r²SCAN predicts that KNaGeO3(110) surface [Pna2_1] has a surface energy of 0.64 J/m².
r²SCAN predicts that TlYP2Se6 [P2_1] has a density of 5.12 g/cm³, an energy above competing phases of -32 meV/atom and a cohesive energy of 3.58 eV/atom.